DFT results

At the HSE06 hybrid DFT level, neutral $\mathrm{Vac_{Cu}}$ (site 2 of 3) in CaAg$_2$Cu$_9$ (space group C2/m) (36-atom supercell, referenced to the pure elements) (remark: doubtful: it includes the strain energy of another functional's geometry) shows an E$_f$ of 0.48 eV.